Calculated properties

Compound & Symmetry & Functional & Computed band gap [eV] \\
\hline
AlSc3Te6 & Cmc21 & r2SCAN+rVV10 & 0.91 \\